PBEsol run on Al [Fm-3m], adsorbed atomic N on the (111) surface, unreconstructed, with the B step (close-packed, with a triangular microfacet), on the vicinal (332) surface with terraces 13.1 Å wide, one N per 8.5 Å of step, with N in the terrace's middle, in an hcp hollow, bonded to 3 Al of the terrace finished: vertical distance above the unrelaxed terrace plane = 0.59 angstrom, d_min(N-Al) = 1.84 angstrom
PBEsol run on Ir [No. 225], solute Mn on the (111) surface, unreconstructed, with the B step (close-packed, with a triangular microfacet), on the vicinal (332) surface with terraces 12.5 Å wide, one Mn per 8.1 Å of step, with Mn in place of a top-layer Ir atom in the terrace's middle finished: vertical distance above the unrelaxed terrace plane = -0.01 angstrom, d_min(Mn-Ir) = 2.68 angstrom
PBEsol run on Mo [No. 229], solute Pt on the (110) surface, unreconstructed, with the step along [1-11], on the vicinal (5 4 -1) surface with terraces 11.5 Å wide, one Pt per 8.1 Å of step, with Pt in place of a top-layer Mo atom in the terrace's middle finished: vertical distance above the unrelaxed terrace plane = -0.11 angstrom, d_min(Pt-Mo) = 2.68 angstrom